Relaxed structures from a DFT study of interstitial F near the interface of HfO2/SiO2 on Si(001) (model 2)

They can include metastable forms and reference structures, such as a clean host or a free molecule. Learned potentials proposed many of the starting structures, and made any amorphous part.

A periodic cell (FH4Hf33O130Si122, charge -1), relaxed in r2SCAN:
290
Lattice="10.8885 0 0 0 10.8885 0 -0.2638 -0.329 39.0348" pbc="T T T"
O 7.94 7.986 0.199
O 2.64 2.603 0.341
O 2.736 8.062 0.251
Si 9.015 9.175 0.544
Si 7.344 1.619 0.608
Si 1.643 6.887 0.569
Si 1.542 1.444 0.663
Si 8.952 3.438 0.691
Si 6.813 6.888 0.655
Si 3.833 9.195 0.713
Si 3.735 3.718 0.786
Si 10.767 8.018 1.715
Si 5.449 2.514 1.831
Si 10.752 2.536 1.928
Si 8.002 5.236 1.879
Si 2.639 10.743 1.985
Si 8.081 10.76 2.026
Si 2.604 5.315 2.057
Si 5.35 8.041 2.067
Si 9.442 6.636 3.175
Si 1.207 9.346 3.232
Si 4.065 1.201 3.281
Si 1.186 3.942 3.321
Si 6.676 3.914 3.299
Si 9.505 1.155 3.369
Si 4.005 6.636 3.388
Si 6.684 9.439 3.384
Si 2.645 2.576 4.612
Si 8.081 2.557 4.643
Si 2.587 8.018 4.643
Si 8.098 8.003 4.61
Si 5.35 5.253 4.709
Si 10.742 5.314 4.66
Si 10.828 10.68 4.704
Si 5.325 10.758 4.741
Si 1.311 1.194 6.003
Si 6.723 1.226 6.045
Si 3.97 3.913 6.049
Si 9.411 3.929 6.025
Si 6.733 6.645 6.003
Si 1.247 6.653 6.015
Si 9.434 9.341 6.038
Si 3.946 9.364 6.038
Si 10.813 2.557 7.348
Si 5.364 2.575 7.407
Si 2.61 5.298 7.385
Si 8.064 5.29 7.391
Si 5.34 7.992 7.362
Si 10.795 7.993 7.402
Si 2.621 10.732 7.41
Si 8.068 10.726 7.385
Si 4.006 1.197 8.742
Si 9.444 1.209 8.727
Si 1.26 3.923 8.736
Si 6.702 9.346 8.732
Si 6.717 3.949 8.778
Si 9.427 6.637 8.755
Si 3.98 6.651 8.759
Si 1.256 9.363 8.767
Si 2.651 2.574 10.075
Si 8.126 2.598 10.115
Si 5.342 5.3 10.134
Si 10.773 5.267 10.105
Si 2.628 8.02 10.142
Si 8.065 7.994 10.109
Si 5.353 10.709 10.088
Si 10.747 10.701 10.102
Si 1.256 1.197 11.363
Si 6.753 1.185 11.387
Si 4.003 3.91 11.482
Si 1.22 6.633 11.457
Si 6.72 6.651 11.502
Si 9.389 9.348 11.509
Si 4.011 9.387 11.505
Si 9.463 3.954 11.558
Si 2.58 -0.102 12.763
Si 0.012 2.531 12.808
Si 5.434 2.509 12.764
Si 2.594 5.283 12.792
Si 8.026 10.755 12.842
Si 8.043 5.306 12.932
Si 5.411 8.049 12.876
Si 10.733 7.956 12.864
Si 9.483 1.198 14.12
Si 3.961 1.265 14.1
Si 3.992 6.638 14.103
Si 1.255 9.374 14.098
Si 6.717 3.824 14.248
Si 1.362 3.861 14.235
Si 6.658 9.496 14.329
Si 9.34 6.703 14.372
Si 4.949 4.91 15.328
Si 3.381 3.129 15.441
Si 10.538 4.942 15.395
Si 2.795 8.182 15.381
Si 10.645 10.554 15.443
Si 8.37 2.671 15.555
Si 4.868 10.557 15.556
Si 8.274 8.478 15.708
O 9.415 3.873 15.915
O 3.863 9.309 15.913
O 9.526 9.486 16.021
H 0.409 0.304 16.619
O 0.458 5.338 16.73
H 5.252 5.262 16.745
O 2.065 7.485 16.654
O 5.045 0.417 17.001
O 8.047 1.9 16.953
O 3.788 2.724 17.008
O 7.554 8.334 17.187
Si 1.191 6.479 17.553
Si 4.642 1.698 17.931
O 0.014 7.335 18.242
Si 7.606 1.468 18.461
O 2.163 5.642 18.547
O 7.553 10.72 18.51
O 6.082 2.083 18.611
Si 7.58 9.107 18.628
O 3.887 7.471 19.092
O 3.588 1.508 19.173
O 8.912 8.636 19.416
O 4.195 9.995 19.427
O 6.334 8.53 19.518
O 8.649 2.035 19.564
Si 10.343 7.903 19.64
Si 3.087 6.21 19.735
Si 4.761 8.565 19.904
Si 3.639 0.348 20.274
O 4.211 5.204 20.27
O 0.583 8.786 20.314
O 10.459 3.823 20.584
O 9.949 6.606 20.597
Si 9.647 2.415 20.834
O 6.812 5.797 20.824
O 2.028 6.582 20.93
O 2.225 -0.104 20.968
O 10.733 1.168 21.019
Si 5.431 5.132 21.335
O 4.584 0.707 21.518
O 4.261 8.391 21.452
O 5.557 3.58 21.719
O 6.986 10.477 21.728
Hf 8.278 6.707 21.777
Hf 1.953 8.522 21.763
Hf 0.26 5.247 21.864
Si 1.017 0.563 21.951
O 8.768 2.465 22.203
O 9.128 8.654 22.237
Si 5.704 0.232 22.543
O 6.844 7.983 22.678
Si 7.735 9.38 22.679
O 0.678 10.036 22.719
O 5.087 5.793 22.83
O 9.236 5.449 22.878
O 1.676 1.598 22.951
O 0.583 7.379 22.989
O 0.016 3.695 23.07
O 2.048 5.039 23.137
O 6.111 1.5 23.477
O 2.932 8.219 23.559
Hf 5.42 3.513 23.665
Hf 4.937 7.736 23.665
O 5.406 9.998 23.707
Hf 9.14 3.331 23.962
Hf 10.392 8.895 24.092
O 8.182 10.1 24.057
Hf 1.64 3.216 24.156
O 3.689 2.78 24.331
O 7.221 3.99 24.292
Hf 1.966 6.582 24.498
O 8.957 7.747 24.984
Hf 6.721 0.377 25.249
O -0.102 2.421 25.24
O 3.826 6.548 25.194
O 8.291 1.86 25.294
O 0.654 5.22 25.337
O 6.162 7.498 25.306
O 0.118 10.279 25.474
O 0.663 7.833 25.62
O 5.225 4.34 25.864
O 9.108 4.487 25.936
O 5.847 1.932 26.15
Hf 9.983 6.346 26.12
O 2.074 3.375 26.169
Hf 9.828 0.843 26.333
Hf 7.183 3.591 26.425
Hf 3.917 2.663 26.453
Hf 7.491 8.537 26.491
O 5.747 10.008 26.457
O 8.245 10.463 26.552
Hf 5.166 6.247 26.782
Hf 0.249 3.718 27.056
O 3.275 0.872 27.166
Hf 1.284 9.523 27.238
O 3.132 8.705 27.301
O 8.948 7.505 27.482
O 6.846 5.213 27.552
O 9.74 2.35 27.712
O 0.059 0.081 27.939
O -0.123 5.575 27.862
O 6.243 7.741 27.867
O 3.816 6.097 28.247
Hf 4.539 10.048 28.163
O 7.25 2.776 28.32
O 3.867 3.369 28.345
O 1.132 2.7 28.546
O 0.768 8.083 28.505
O 6.466 10.051 29.121
Hf 2.831 1.7 29.17
O 2.389 10.251 29.162
O 4.668 0.851 29.3
Hf 9.943 7.122 29.291
Hf 2.734 7.618 29.267
Hf 10.49 1.394 29.507
O 8.621 0.704 29.628
Hf 6.626 1.242 29.581
Hf 7.173 4.457 29.567
O 8.892 5.416 29.741
O 4.444 8.541 29.671
Hf 6.393 8.047 29.927
Hf 4.094 4.637 30.023
O 5.905 5.961 30.005
O 8.552 8.393 30.039
O 5.672 3.129 30.295
O 1.431 1.229 30.536
O 2.689 5.962 30.509
O 2.918 3.148 30.827
O 10.523 10.449 30.867
O -0.179 6.489 31.01
O 10.443 2.835 31.081
O 1.875 8.253 31.061
Hf 8.551 10.267 31.242
Hf 1.704 10.237 31.311
O 7.842 3.797 31.409
O 7.018 1.061 31.518
Hf 9.691 4.742 31.593
O 6.85 9.105 31.669
O 3.599 10.378 31.833
Hf 1.355 2.706 32.075
O 4.902 4.65 32.16
Hf 1.541 6.558 32.24
Hf 6.123 2.792 32.361
O 0.783 4.633 32.446
O 5.495 7.301 32.527
O 1.437 0.791 32.962
O 4.745 1.506 33.026
Si 4.739 5.96 33.13
Si 6.281 8.61 33.112
Si 4.254 -0.028 33.233
O 8.959 5.52 33.242
O 8.831 10.337 33.226
O 3.194 6.3 33.314
O 0.603 7.66 33.589
O 5.399 9.799 33.708
O 7.503 8.322 34.145
O 1.412 2.715 34.239
O 6.611 3.347 34.186
O 3.146 -0.161 34.403
O 5.534 5.742 34.507
Si 1.997 1.002 34.618
Si 8.563 9.513 34.59
Si 9.198 5.268 34.811
O 10.1 3.919 34.938
Si 0.063 7.711 35.094
Si 6.395 4.563 35.201
O 9.955 8.981 35.243
Si 0.715 3.61 35.438
O 10.019 6.455 35.507
O 0.778 0.429 35.569
F 2.932 1.774 35.741
O 1.567 4.94 35.716
O 7.84 5.11 35.667
O 7.841 10.323 35.818
O 1.341 7.574 36.121
O 5.524 4.251 36.529
Si 1.911 6.168 36.713
O 0.58 2.73 36.793
Si 0.214 1.151 36.894
O 3.531 6.159 36.904
O 9.497 1.042 37.023
Si 8.335 -0.05 37.261
Si 4.679 5.189 37.525
O 7.114 0.654 38.105
O 1.145 5.878 38.139
O 8.983 9.636 38.171
O 0.82 0.511 38.263
H 9.071 3.488 38.341
O 5.729 6.1 38.367
O 3.946 4.141 38.49
H 4.207 9.449 38.541

A periodic cell (FH4Hf33O130Si122, net moment 1 μB), relaxed in r2SCAN:
290
Lattice="10.8885 0 0 0 10.8885 0 -0.2638 -0.329 39.0348" pbc="T T T"
O 7.926 7.941 0.224
O 2.71 8.067 0.291
O 2.657 2.532 0.379
Si 8.995 9.14 0.53
Si 7.351 1.599 0.594
Si 1.625 6.885 0.59
Si 1.557 1.385 0.739
Si 8.966 3.418 0.683
Si 6.801 6.838 0.662
Si 3.829 9.181 0.728
Si 3.737 3.685 0.759
Si 10.754 8.008 1.748
Si 5.459 2.497 1.842
Si 10.753 2.519 1.95
Si 8.014 5.205 1.897
Si 8.081 10.74 2.029
Si 2.611 5.294 2.051
Si 5.348 8.015 2.077
Si 2.665 10.707 2.058
Si 9.441 6.614 3.189
Si 4.087 1.191 3.306
Si 1.199 3.926 3.323
Si 6.681 3.893 3.311
Si 1.201 9.322 3.263
Si 9.501 1.134 3.376
Si 4.003 6.612 3.392
Si 6.689 9.415 3.381
Si 2.652 2.562 4.633
Si 8.099 7.984 4.629
Si 8.082 2.537 4.664
Si 5.353 5.235 4.722
Si 10.752 5.298 4.674
Si 2.587 7.992 4.667
Si 10.826 10.667 4.727
Si 5.343 10.74 4.762
Si 1.312 1.182 6.015
Si 9.418 3.914 6.032
Si 1.248 6.633 6.034
Si 6.731 6.63 6.015
Si 3.951 9.349 6.045
Si 6.73 1.209 6.065
Si 3.975 3.902 6.063
Si 9.433 9.326 6.052
Si 10.817 2.546 7.367
Si 5.367 2.563 7.426
Si 2.614 5.283 7.408
Si 8.069 5.278 7.404
Si 5.343 7.98 7.38
Si 10.796 7.979 7.422
Si 2.625 10.719 7.423
Si 8.074 10.711 7.41
Si 9.448 1.2 8.742
Si 6.704 9.335 8.746
Si 4.007 1.185 8.754
Si 1.261 3.913 8.752
Si 6.722 3.938 8.788
Si 3.982 6.641 8.774
Si 9.427 6.625 8.769
Si 1.259 9.351 8.777
Si 2.654 2.565 10.093
Si 8.129 2.589 10.133
Si 5.348 5.293 10.149
Si 10.775 5.259 10.124
Si 8.065 7.985 10.13
Si 5.355 10.702 10.105
Si 10.753 10.693 10.119
Si 2.63 8.011 10.16
Si 1.259 1.192 11.374
Si 6.753 1.18 11.4
Si 4.006 3.906 11.491
Si 1.22 6.629 11.471
Si 6.72 6.645 11.518
Si 9.391 9.344 11.52
Si 4.012 9.38 11.516
Si 9.462 3.948 11.57
Si 2.583 -0.105 12.779
Si 0.013 2.525 12.824
Si 5.435 2.508 12.78
Si 2.598 5.28 12.806
Si 5.409 8.046 12.895
Si 10.734 7.953 12.881
Si 8.028 10.751 12.858
Si 8.045 5.304 12.95
Si 9.485 1.195 14.132
Si 3.962 1.264 14.107
Si 3.991 6.636 14.12
Si 1.255 9.376 14.107
Si 1.368 3.853 14.24
Si 6.718 3.825 14.26
Si 6.657 9.495 14.337
Si 9.341 6.703 14.383
Si 4.954 4.914 15.346
Si 10.544 4.939 15.407
Si 2.788 8.182 15.402
Si 3.387 3.131 15.457
Si 10.649 10.554 15.462
Si 8.369 2.668 15.571
Si 4.866 10.559 15.576
Si 8.271 8.479 15.728
O 9.419 3.871 15.909
O 3.864 9.307 15.911
O 9.529 9.482 16.015
H 0.414 0.304 16.634
O 0.485 5.33 16.721
O 2.038 7.499 16.658
H 5.262 5.266 16.76
O 5.033 0.432 17.003
O 8.037 1.895 16.951
O 3.788 2.729 17.012
O 7.539 8.343 17.186
Si 1.181 6.481 17.572
Si 4.637 1.707 17.954
O -0.02 7.314 18.235
Si 7.603 1.474 18.475
O 2.171 5.654 18.546
O 7.535 10.728 18.498
O 6.081 2.097 18.608
Si 7.569 9.116 18.639
O 3.86 7.509 19.082
O 3.577 1.525 19.18
O 8.918 8.663 19.392
O 4.218 10.028 19.421
O 6.323 8.528 19.507
O 8.654 2.048 19.552
Si 10.332 7.906 19.644
Si 3.086 6.238 19.74
Si 4.751 8.586 19.904
Si 3.633 0.359 20.283
O 4.226 5.245 20.253
O 0.59 8.783 20.286
O 10.458 3.853 20.557
O 9.93 6.617 20.598
Si 9.656 2.445 20.828
O 6.823 5.823 20.814
O 2.019 6.591 20.928
O 2.215 -0.103 20.951
O 10.738 1.193 20.997
Si 5.44 5.164 21.328
O 4.253 8.411 21.446
O 4.57 0.723 21.527
O 5.561 3.608 21.693
O 6.969 10.471 21.688
Hf 8.277 6.708 21.808
Hf 1.936 8.537 21.774
Si 1.008 0.573 21.936
Hf 0.266 5.265 21.864
O 8.77 2.494 22.186
O 9.122 8.65 22.202
Si 5.712 0.243 22.528
Si 7.741 9.396 22.65
O 6.848 7.998 22.694
O 0.654 10.045 22.693
O 5.096 5.824 22.819
O 1.687 1.592 22.935
O 9.264 5.456 22.894
O 0.04 3.684 23.028
O 0.575 7.402 22.992
O 2.046 5.068 23.14
O 6.149 1.513 23.439
Hf 5.445 3.514 23.64
O 2.931 8.243 23.557
Hf 4.937 7.751 23.679
O 5.432 10.018 23.704
Hf 9.166 3.356 23.949
O 8.241 10.153 23.988
Hf 1.663 3.223 24.122
Hf 10.355 8.929 24.095
O 3.705 2.771 24.272
O 7.245 4.013 24.255
Hf 1.952 6.608 24.505
O 8.938 7.792 25.02
Hf 6.759 0.393 25.218
O -0.08 2.451 25.222
O 3.821 6.572 25.184
O 8.313 1.884 25.269
O 0.623 5.266 25.33
O 6.155 7.528 25.334
O 0.121 10.31 25.439
O 0.65 7.869 25.635
O 5.235 4.361 25.805
O 9.107 4.517 25.922
O 5.873 1.953 26.095
O 2.107 3.433 26.117
Hf 9.963 6.382 26.145
Hf 9.844 0.87 26.323
Hf 3.936 2.658 26.39
Hf 7.188 3.628 26.388
O 5.764 10.043 26.449
O 8.261 10.474 26.511
Hf 7.448 8.567 26.566
Hf 5.154 6.26 26.774
Hf 0.264 3.746 27.019
O 3.315 0.873 27.138
Hf 1.259 9.506 27.207
O 3.122 8.711 27.295
O 6.839 5.241 27.524
O 8.92 7.531 27.537
O 9.753 2.387 27.686
O 0.086 0.094 27.902
O -0.13 5.593 27.867
O 6.16 7.774 27.906
Hf 4.552 10.036 28.149
O 3.786 6.115 28.231
O 7.269 2.806 28.277
O 3.947 3.375 28.253
O 1.158 2.656 28.44
O 0.737 8.09 28.513
Hf 2.859 1.731 29.105
O 6.5 10.034 29.095
O 2.374 10.219 29.168
O 4.676 0.821 29.314
Hf 9.922 7.123 29.328
Hf 2.714 7.654 29.266
O 8.652 0.669 29.495
Hf 6.659 1.25 29.491
Hf 10.51 1.433 29.483
Hf 7.18 4.468 29.549
O 8.904 5.404 29.738
O 4.413 8.582 29.715
Hf 4.11 4.683 29.927
O 5.926 5.978 29.952
Hf 6.346 8.063 30.014
O 8.499 8.357 30.165
O 5.673 3.126 30.255
O 1.493 1.268 30.529
O 2.729 6.009 30.51
O 2.835 3.27 30.569
O 10.509 10.482 30.81
O 10.469 2.871 30.991
O -0.157 6.433 31.017
O 1.838 8.253 31.072
Hf 1.649 10.234 31.227
Hf 8.519 10.313 31.195
O 7.162 1.146 31.39
O 7.824 3.836 31.414
Hf 9.717 4.678 31.576
O 6.701 9.319 31.706
Hf 1.546 2.742 32.062
O 4.935 4.686 32.071
O 3.417 10.524 32.061
Hf 1.567 6.528 32.229
Hf 6.134 2.795 32.316
O 5.576 7.305 32.354
O 0.843 4.581 32.487
O 1.115 0.689 32.948
F 3.27 2.76 32.986
Si 4.783 5.991 33.022
Si 6.177 8.655 33.098
O 5.277 1.208 33.152
O 8.861 10.345 33.192
O 9.07 5.33 33.33
O 3.256 6.375 33.273
Si 4.262 0.014 33.383
O 0.593 7.584 33.604
O 5.067 9.542 33.848
O 6.605 3.426 34.128
O 7.43 8.387 34.106
O 5.59 5.848 34.414
Si 1.661 0.897 34.454
O 1.366 2.543 34.525
Si 8.551 9.518 34.532
O 3.172 0.367 34.586
Si 9.212 5.174 34.909
Si 6.378 4.635 35.131
Si 0.027 7.653 35.088
O 10.069 3.822 35.245
O 9.911 8.923 35.213
O 10.024 6.394 35.568
O 0.808 0.308 35.714
Si 0.698 3.515 35.654
O 7.809 5.116 35.71
O 1.58 4.844 35.834
O 7.867 10.353 35.785
O 1.314 7.543 36.127
O 5.442 4.304 36.424
Si 1.876 6.152 36.742
Si 0.234 1.048 37.027
O 0.685 2.607 37.009
O 3.489 6.181 36.982
O 9.516 1.004 37.123
Si 8.325 -0.079 37.247
Si 4.646 5.169 37.502
O 7.103 0.623 38.103
O 1.097 5.883 38.175
O 8.939 9.578 38.151
H 9.087 3.492 38.342
O 0.822 0.363 38.382
O 3.937 4.054 38.432
O 5.709 6.019 38.4
H 4.189 9.444 38.554

A periodic cell (FH4Hf33O130Si122, charge -1), relaxed in r2SCAN:
290
Lattice="10.8885 0 0 0 10.8885 0 -0.2638 -0.329 39.0348" pbc="T T T"
O 7.927 7.94 0.209
O 2.71 8.059 0.282
O 2.655 2.532 0.363
Si 8.997 9.136 0.545
Si 7.345 1.593 0.614
Si 1.622 6.881 0.607
Si 1.557 1.388 0.749
Si 8.959 3.409 0.703
Si 6.806 6.839 0.673
Si 3.825 9.173 0.743
Si 3.737 3.68 0.768
Si 10.752 8.004 1.743
Si 5.453 2.496 1.839
Si 8.01 5.205 1.9
Si 10.755 2.512 1.954
Si 2.612 5.286 2.048
Si 8.081 10.732 2.029
Si 5.35 8.009 2.078
Si 2.66 10.706 2.057
Si 9.44 6.612 3.197
Si 4.085 1.188 3.312
Si 1.197 3.923 3.331
Si 6.678 3.888 3.315
Si 1.2 9.317 3.267
Si 9.501 1.126 3.382
Si 4.004 6.605 3.396
Si 6.685 9.413 3.391
Si 2.65 2.559 4.63
Si 8.097 7.983 4.625
Si 8.082 2.53 4.657
Si 5.351 5.231 4.721
Si 10.75 5.294 4.672
Si 2.587 7.985 4.66
Si 10.826 10.661 4.726
Si 5.338 10.735 4.761
Si 1.313 1.178 6.016
Si 9.415 3.908 6.032
Si 1.248 6.629 6.035
Si 6.732 6.626 6.016
Si 3.947 9.343 6.047
Si 6.729 1.204 6.065
Si 3.973 3.896 6.066
Si 9.431 9.321 6.055
Si 10.815 2.541 7.36
Si 5.367 2.557 7.42
Si 2.613 5.279 7.402
Si 8.067 5.272 7.398
Si 5.341 7.975 7.373
Si 10.796 7.974 7.415
Si 2.623 10.713 7.419
Si 8.072 10.707 7.403
Si 9.447 1.194 8.74
Si 1.26 3.907 8.749
Si 6.702 9.33 8.744
Si 4.006 1.18 8.752
Si 6.72 3.934 8.787
Si 3.981 6.636 8.772
Si 9.427 6.619 8.764
Si 1.257 9.347 8.776
Si 2.653 2.559 10.084
Si 8.128 2.585 10.124
Si 5.345 5.287 10.143
Si 10.774 5.253 10.115
Si 8.066 7.98 10.118
Si 5.354 10.695 10.097
Si 10.75 10.687 10.112
Si 2.63 8.007 10.152
Si 1.257 1.185 11.371
Si 6.754 1.174 11.393
Si 4.004 3.898 11.488
Si 1.22 6.623 11.464
Si 6.721 6.64 11.511
Si 9.389 9.336 11.516
Si 4.011 9.376 11.513
Si 9.463 3.942 11.566
Si 0.013 2.522 12.814
Si 5.435 2.499 12.769
Si 2.596 5.274 12.796
Si 8.028 10.745 12.846
Si 2.581 10.778 12.769
Si 8.044 5.298 12.939
Si 10.734 7.946 12.871
Si 5.412 8.04 12.883
Si 9.483 1.191 14.124
Si 3.96 1.259 14.103
Si 3.992 6.632 14.108
Si 1.255 9.368 14.102
Si 1.361 3.855 14.238
Si 6.716 3.818 14.25
Si 6.657 9.491 14.333
Si 9.339 6.697 14.378
Si 4.948 4.904 15.331
Si 3.378 3.125 15.441
Si 10.538 4.936 15.399
Si 2.795 8.178 15.384
Si 10.646 10.548 15.448
Si 8.368 2.666 15.553
Si 4.867 10.554 15.561
Si 8.271 8.474 15.711
O 9.416 3.867 15.913
O 3.864 9.303 15.914
O 9.526 9.479 16.02
H 0.411 0.298 16.622
O 0.461 5.331 16.73
H 5.253 5.253 16.748
O 2.059 7.482 16.65
O 8.039 1.896 16.946
O 5.038 0.42 17.001
O 3.782 2.723 17.006
O 7.544 8.338 17.184
Si 1.182 6.48 17.554
Si 4.637 1.702 17.933
O -0.001 7.338 18.227
Si 7.6 1.475 18.459
O 7.541 10.727 18.504
O 6.077 2.092 18.605
O 2.155 5.653 18.552
Si 7.572 9.115 18.625
O 3.871 7.495 19.09
O 3.581 1.518 19.172
O 8.914 8.657 19.4
O 4.208 10.013 19.427
O 6.33 8.531 19.512
O 8.646 2.05 19.551
Si 10.338 7.915 19.629
Si 3.077 6.232 19.737
Si 4.758 8.578 19.905
Si 3.635 0.358 20.274
O 4.205 5.229 20.265
O 0.585 8.793 20.294
O 10.458 3.849 20.562
O 9.941 6.62 20.584
Si 9.65 2.44 20.818
O 6.809 5.829 20.802
O 2.018 6.598 20.931
O 2.218 -0.1 20.956
O 10.735 1.19 20.992
Si 5.433 5.16 21.321
O 4.571 0.722 21.522
O 4.263 8.403 21.452
O 5.569 3.606 21.69
O 6.973 10.477 21.692
Hf 8.274 6.719 21.774
Hf 1.938 8.542 21.767
Si 1.008 0.576 21.931
Hf 0.261 5.272 21.851
O 8.775 2.489 22.186
O 9.124 8.654 22.207
Si 5.712 0.247 22.524
O 6.849 7.999 22.687
Si 7.74 9.398 22.651
O 0.656 10.052 22.697
O 5.095 5.815 22.819
O 1.677 1.605 22.929
O 9.247 5.466 22.87
O 0.031 3.707 23.039
O 0.574 7.407 22.993
O 2.046 5.072 23.138
O 6.143 1.518 23.44
Hf 5.44 3.525 23.636
O 2.931 8.248 23.556
Hf 4.936 7.752 23.668
O 5.432 10.022 23.702
Hf 9.158 3.357 23.944
O 8.236 10.152 23.993
Hf 1.657 3.231 24.12
Hf 10.356 8.93 24.09
O 3.702 2.778 24.269
O 7.241 4.015 24.256
Hf 1.952 6.612 24.5
O 8.938 7.797 25.024
Hf 6.753 0.396 25.216
O -0.085 2.454 25.221
O 3.821 6.573 25.179
O 8.31 1.886 25.267
O 0.626 5.271 25.335
O 6.153 7.534 25.329
O 0.118 10.312 25.44
O 0.65 7.872 25.635
O 5.233 4.365 25.805
O 9.106 4.523 25.919
O 5.871 1.956 26.099
O 2.103 3.432 26.116
Hf 9.963 6.386 26.147
Hf 9.84 0.873 26.323
Hf 3.934 2.662 26.387
Hf 7.186 3.631 26.387
O 5.76 10.047 26.447
O 8.256 10.479 26.514
Hf 7.446 8.57 26.562
Hf 5.153 6.266 26.771
Hf 0.26 3.748 27.017
O 3.314 0.878 27.137
Hf 1.255 9.509 27.205
O 3.119 8.716 27.29
O 6.837 5.245 27.52
O 8.917 7.534 27.538
O 9.749 2.389 27.684
O 0.083 0.097 27.901
O -0.135 5.592 27.868
O 6.159 7.778 27.904
Hf 4.549 10.04 28.147
O 3.944 3.382 28.249
O 3.783 6.123 28.225
O 7.267 2.81 28.276
O 1.154 2.656 28.437
O 0.732 8.092 28.509
Hf 2.858 1.74 29.104
O 6.495 10.039 29.091
O 2.371 10.216 29.165
O 4.672 0.825 29.314
Hf 9.918 7.128 29.331
Hf 2.71 7.663 29.265
O 8.651 0.673 29.496
Hf 6.659 1.252 29.491
Hf 10.51 1.434 29.486
Hf 7.175 4.47 29.55
O 8.898 5.411 29.739
O 4.412 8.586 29.712
Hf 4.105 4.691 29.924
O 5.923 5.984 29.945
Hf 6.345 8.069 30.017
O 8.497 8.363 30.168
O 5.667 3.128 30.251
O 1.498 1.271 30.53
O 2.725 6.018 30.503
O 2.826 3.281 30.561
O 10.509 10.491 30.812
O 10.47 2.869 30.994
O -0.156 6.433 31.012
O 1.832 8.259 31.07
Hf 1.65 10.24 31.233
Hf 8.518 10.324 31.208
O 7.163 1.152 31.388
O 7.821 3.834 31.409
Hf 9.716 4.68 31.574
O 6.7 9.331 31.704
Hf 1.548 2.744 32.069
O 4.932 4.695 32.06
O 3.421 10.521 32.058
Hf 1.566 6.533 32.232
Hf 6.12 2.797 32.318
O 5.589 7.311 32.337
O 0.846 4.584 32.483
O 1.121 0.692 32.948
F 3.295 2.752 32.958
Si 4.791 6.001 33.012
O 5.289 1.196 33.149
Si 6.184 8.658 33.096
O 8.856 10.354 33.198
O 9.064 5.34 33.316
O 3.266 6.391 33.256
Si 4.265 0.009 33.383
O 0.596 7.586 33.603
O 5.066 9.533 33.845
O 6.585 3.434 34.121
O 7.439 8.39 34.098
O 5.6 5.859 34.4
Si 1.665 0.903 34.458
O 1.384 2.554 34.51
Si 8.552 9.524 34.545
O 3.177 0.37 34.58
Si 9.213 5.175 34.898
Si 6.371 4.642 35.134
Si 0.033 7.655 35.092
O 10.079 3.825 35.207
O 9.92 8.929 35.204
Si 0.703 3.523 35.645
O 10.018 6.398 35.554
O 0.813 0.317 35.711
O 7.811 5.109 35.696
O 1.575 4.855 35.828
O 7.865 10.345 35.796
O 1.315 7.54 36.126
O 5.433 4.317 36.417
Si 1.877 6.152 36.759
Si 0.231 1.051 37.033
O 0.679 2.613 36.991
O 3.491 6.178 36.978
O 9.514 1 37.1
Si 8.324 -0.083 37.266
Si 4.646 5.17 37.52
O 7.105 0.627 38.108
O 1.094 5.881 38.179
O 8.948 9.578 38.157
O 0.821 0.372 38.38
H 9.075 3.472 38.356
O 3.936 4.05 38.432
O 5.717 6.018 38.399
H 4.187 9.439 38.57
